clean Cu(100) surface, Cl atom (bonded to 4 Cu of the surface) of reacted Si2Cl6 (split into Cl5Si2 (on Cu) and Cl (on Cu)), surface coverage 0.99 nm⁻² | RPBE ΔSCF on r2SCAN+rVV10 geometries (remark: not checked against measurements; other products may be lower) | core-level Cl 2p3/2 binding-energy shift (relative to Cl bonded to Si in gaseous Si2Cl6, after adding the adsorbate-free surface's work function): -3.25 eV